Computed values

8H-silicon carbide, manganese substitutional on silicon (site 2 of 4), 3.12% Mn substitution | AM05 | net spin moment of the cell: 3 μB | largest spin moment on one atom: 2.351 μB
BrCuH6N2 (space group C2/c), germanium substitutional on nitrogen, 1 in every 12 substituted | DFT-LDA (remark: doubtful: the moment doesn't fit the electron count, so bands are partly filled on this k-mesh) | net spin moment of the cell: 0.539 μB | largest spin moment on one atom: 0.104 μB
aluminum nitride (AlN), silver substitutional on aluminum, 1 in every 36 substituted | HLE16 | net spin moment of the cell: 1.996 μB | largest spin moment on one atom: 0.380 μB
CoAg3C6N6 (space group P-31m), neutral Ag vacancy, 32-atom cell | PBEsol+U | net spin moment of the cell: 1 μB | largest spin moment on one atom: 0.243 μB
AlNO2Zn2 (space group Cmc2_1), copper substitutional on zinc, 1 in every 12 substituted | DFT (PBEsol) | net spin moment of the cell: 1 μB | largest spin moment on one atom: 0.497 μB
CdNa2STe (space group P3m1), nitrogen substitutional on sulfur, 16.7% N substitution | PBEsol+D3 | net spin moment of the cell: 1 μB | largest spin moment on one atom: 0.792 μB
Li2MnO6Te (space group R3), niobium substitutional on tellurium, 1 in every 4 substituted | SCAN+rVV10 | net spin moment of the cell: 11 μB | largest spin moment on one atom: 2.698 μB
In2Ga5P3Sb4 (space group Cm), O substituting for P (next to 4 In), 1 in 9 | HSE06 hybrid DFT (remark: doubtful) | net spin moment of the cell: 0.500 μB | largest spin moment on one atom: 0.037 μB
IrLa6O12 (space group R-3), neutral lanthanum vacancy defect, 38-atom supercell | DFT (PBEsol) | net spin moment of the cell: 3 μB | largest spin moment on one atom: 0.718 μB
MnB2GeO6 (space group R-3), neutral Mn vacancy, 40-atom cell | DFT-LDA | net spin moment of the cell: 13 μB | largest spin moment on one atom: 4.021 μB
Cs3PoSe (space group P-6), neutral polonium vacancy defect (site 2 of 2), 30-atom supercell | DFT (PBEsol) (remark: doubtful: the moment doesn't fit the electron count, so bands are partly filled on this k-mesh) | net spin moment of the cell: 0.936 μB | largest spin moment on one atom: 0.015 μB
glaserite-type NaO8Rb3Ru2, neutral oxygen vacancy defect (2-fold site), 42-atom supercell | r2SCAN+D3(BJ)-ATM | net spin moment of the cell: 12 μB | largest spin moment on one atom: 1.012 μB
Fe3Ir13 (space group Amm2), neutral iridium vacancy defect (site 2 of 7), 32-atom supercell | DFT (PBEsol) (remark: doubtful) | net spin moment of the cell: 11.87 μB
lithium orthoniobate (Li3NbO4) (space group I-43m), cadmium substitutional on lithium, 1 in every 12 substituted | AM05 | net spin moment of the cell: 0.999 μB | largest spin moment on one atom: 0.544 μB
silver carbonate (Ag2CO3) (space group P2_1/m), cobalt substitutional on carbon, 1 in every 6 substituted | SOGGA11 (remark: doubtful: the moment doesn't fit the electron count, so bands are partly filled on this k-mesh) | net spin moment of the cell: 3.83 μB | largest spin moment on one atom: 2.534 μB
vysotskite (palladium sulfide), chromium substitutional on palladium (site 2 of 3), 1 in every 16 substituted | r2SCAN+rVV10 | net spin moment of the cell: 4 μB | largest spin moment on one atom: 3.424 μB
scandium(III) selenide (Sc2Se3) (space group C2/c), titanium substitutional on scandium (site 1 of 2), 1 in every 12 substituted | DD-r2SCANH | net spin moment of the cell: 1 μB | largest spin moment on one atom: 0.862 μB
BaO4Sc2 (space group Cmcm), nitrogen substitutional on oxygen (next to 3 Sc), 1 in every 24 substituted | r2SCAN meta-GGA | net spin moment of the cell: 1 μB | largest spin moment on one atom: 0.696 μB
WMo3 (space group Fm-3m), Mn substituting for Mo (next to 8 Mo), 1 in 24 | r2SCAN+rVV10 (remark: doubtful: the moment doesn't fit the electron count, so bands are partly filled on this k-mesh) | net spin moment of the cell: 3.219 μB | largest spin moment on one atom: 3.495 μB
Br4NbORb (space group C2), barium substitutional on rubidium, 1 in every 4 substituted | r2SCAN+rVV10 | net spin moment of the cell: 1 μB | largest spin moment on one atom: 0.229 μB
lanthanum diphosphide (LaP2) (space group Cc), samarium substitutional on lanthanum (site 2 of 4), 1 in every 8 substituted | DFT (PBEsol) | net spin moment of the cell: 5.001 μB | largest spin moment on one atom: 5.371 μB
CdMg2Se3 (space group Cc), arsenic substitutional on selenium (site 2 of 3), 1 in every 18 substituted | r2SCAN+rVV10 | net spin moment of the cell: 1 μB | largest spin moment on one atom: 0.419 μB
MgPbSn2Te4 (space group P2/m), antimony substitutional on lead, 1 in every 4 substituted | N12 (remark: doubtful) | net spin moment of the cell: 0.101 μB | largest spin moment on one atom: 0.016 μB
Al3Ga2In2P7 (space group R3m), neutral indium vacancy defect (site 1 of 2), 42-atom supercell | LAK (remark: doubtful: the moment doesn't fit the electron count, so bands are partly filled on this k-mesh) | net spin moment of the cell: 1.214 μB | largest spin moment on one atom: 0.383 μB
Cd2Hg5Te7 (space group I-4m2), neutral Cd vacancy, 28-atom cell | TM (remark: doubtful: the moment doesn't fit the electron count, so bands are partly filled on this k-mesh) | net spin moment of the cell: 0.587 μB | largest spin moment on one atom: 0.067 μB
AuKTe (space group P6_3/mmc), antimony substitutional on tellurium, 1 in every 8 substituted | r2SCAN meta-GGA (remark: doubtful) | net spin moment of the cell: 0.331 μB | largest spin moment on one atom: 0.038 μB
La3NTe3 (space group C2/m), P substituting for Te (next to 5 La and 1 Te), 16.7% P | DFT (PBEsol) | net spin moment of the cell: 1 μB | largest spin moment on one atom: 0.307 μB
As2Ga6InP5 (space group R3m), neutral gallium vacancy defect (site 3 of 6), 42-atom supercell | r2SCAN+D3(BJ)-ATM (remark: doubtful: the moment doesn't fit the electron count, so bands are partly filled on this k-mesh) | net spin moment of the cell: 0.867 μB | largest spin moment on one atom: 0.065 μB
KLa2O6Ta (space group R3), titanium substitutional on tantalum, 1 in every 4 substituted | TASK | net spin moment of the cell: 1 μB | largest spin moment on one atom: 0.282 μB
4Hb-tantalum diselenide, nickel substitutional on tantalum (site 2 of 2), 1 in every 12 substituted | HISS (remark: doubtful: the cells may be in different spin or electronic states, so their differences needn't come from the stated change) | net spin moment of the cell: 4.906 μB
zircon-type lutetium orthovanadate (space group I4_1/amd), silver substitutional on lutetium, 1 in every 6 substituted | PBEsol+SOC (remark: doubtful: the moment doesn't fit the electron count, so bands are partly filled on this k-mesh) | net spin moment of the cell: 1.834 μB | largest spin moment on one atom: 0.490 μB | largest orbital moment on one atom, in size: 0.246 μB
zinc indium selenide (ZnIn2Se4), lithium substitutional on zinc in a sheet, 1 in every 4 substituted | r2SCAN+D3(BJ) (remark: doubtful: the moment doesn't fit the electron count, so bands are partly filled on this k-mesh) | net spin moment of the cell: 0.601 μB | largest spin moment on one atom: 0.111 μB